Calculated properties

When Ba3IrO6 (P21/c) is calculated with r²SCAN, the net spin moment is 0.00 μB per atom. When a (010)-oriented VAl$_{31}$Te$_{18}$S$_{30}$ surface (P1) is calculated with r²SCAN, the surface energy σ is 0.38 J/m2.